{"formula": "vacant arsenic site near the boundary between the HfO2 overlayer and indium-terminated InAs(001)", "case": "distance into InAs from interface 1 of 8.1 Å, interface 1 being the upper (001) face of InAs with cation termination, against HfO2, neighbours 4 In", "xc": "HSE06", "remark": "one site in one model; one charge is only metastable; this method missed its lab check", "(+1/-1) charge transition level above the VBM of InAs [eV]": 0.67, "trap depth below the InAs conduction band edge, +1/-1 transition [eV]": -0.42, "thermodynamic transition level ε(+1/-1) relative to the valence band maximum of amorphous HfO2 [eV]": 3.22, "E_C − E_t (+1/-1, a-HfO2) [eV]": 2.33, "(0/-1) charge transition level above the VBM of InAs [eV]": 0.57, "trap depth below the InAs conduction band edge, 0/-1 transition [eV]": -0.33}